{"compound": "molybdenum (Mo)", "space_group": "Im-3m", "system": "Si_Mo-C_i pair, 108-atom host supercell, defects separated by 2.40 Å, no host atom adjacent to both, 5 molybdenum atoms next to the carbon", "method": "DFT-r2SCAN", "remark": "not checked against measurements; the interaction reaches far, so further shells and periodic images may matter", "binding energy (positive if they attract) [eV]": -0.746}